Simulation summary

DFT (PBEsol) predicts that a neutral vacant C site (Va_C) in PbC₂N₂S₂ [C2/c, #15] (supercell size: 28 atoms) has a total spin moment ms of the cell of 2 Bohr magnetons and a largest on-site spin moment of 0.512 Bohr magnetons.
HSE03 gives the (010) facet of Ba₂SrReO₆ [C2/m, #12] (11.9 Å thick film) a DOS within ~0.2 eV of EF of 0.431 states/eV per atom.
DFT (r2SCAN) gives Ag₈Hg₄Sn₄S₁₁ClSe₄ [Cm, #8] a lattice parameter a of 14.68 Å, a cell parameter along the b axis of 16.43 Å and a lattice parameter c of 8.468 Å.
hybrid DFT (HSE06) predicts that Te substituting for Cl (next to 1 Ag) in Cs2AgAuCl6 [I4/mmm] (1 in 24) has a total spin moment ms of the cell of 1 Bohr magnetons and a largest on-site spin moment of 0.622 Bohr magnetons.